CoFe3 [P4/mmm], (102)-oriented surface
functional: r2SCAN
specific surface energy: 2.68 J/m²

MnZn3S4 [I-42m], (102)-oriented surface
functional: r²SCAN+rVV10
specific surface energy: 0.70 J/m²

Ni3Co3Fe [P63/m], (10-10)-oriented surface
functional: r2SCAN
specific surface energy: 2.62 J/m²

TaNb3Ni2 [Fmm2], (021) surface, no spin
functional: r2SCAN
specific surface energy: 2.74 J/m²

MgGa2S4 [I-4], (101) surface
functional: r²SCAN+rVV10
remark: may be polar
specific surface energy: 0.74 J/m²

BiGaO3 [Pcca], (001) surface
functional: r2SCAN
specific surface energy: 0.66 J/m²

Pd3Cs2 [C2/m], (001)-oriented surface
functional: r2SCAN
specific surface energy: 0.05 J/m²

t-tellurium, (02-21)-oriented surface
functional: r²SCAN+rVV10
specific surface energy: 0.29 J/m²

Co3Fe [Pm-3m], (111)-oriented surface
functional: r2SCAN
specific surface energy: 2.53 J/m²

Ga2CaGeN4 [I-42m], (110)-oriented surface
functional: r2SCAN
specific surface energy: 1.58 J/m²

CaB2C2 [I4/mcm], (001) surface
functional: r2SCAN
remark: may be polar
specific surface energy: 1.88 J/m²

HfGe2O6 [C2/c], (11-1)-oriented surface
functional: r2SCAN
specific surface energy: 0.88 J/m²

Al3Mn2Si2 [Cm], (20-3)-oriented surface
functional: r2SCAN
specific surface energy: 1.40 J/m²

wurtzite mercury selenide, (11-20)-oriented surface
functional: r²SCAN+rVV10
specific surface energy: 0.27 J/m²

Sc5Se2 [C2/c], (20-1)-oriented surface
functional: r2SCAN
specific surface energy: 1.10 J/m²

Ti3MgN4 [Cmmm], (201)-oriented surface
functional: r2SCAN
specific surface energy: 1.40 J/m²